DFT results

HoDyCF₂ [P3m1] | r²SCAN | nearest-neighbour bond length d(Ho–F): 2.36 Å | nearest-neighbour bond length d(Dy–F): 2.38 Å | nearest-neighbour bond length d(Ho–C): 2.50 Å